Calculated properties

bare α-Al2O3(0001), surface Al atom (bonded to 3 O, and to N of the adsorbate; 0.4 Å above the adsorbate-free surface's top heavy atom) beside intact adsorbed SiMe3(NHSiMe3), coverage 0.73 per nm²; PBEsol ΔSCF on r2SCAN+rVV10 geometries (remark: its lab check passed, but had no case like this; its calibration, in a metal, may not carry over); Al 2p3/2 binding energy (referenced to the vacuum level of the adsorbate-free surface, calibrated to one measured line) 78.27 eV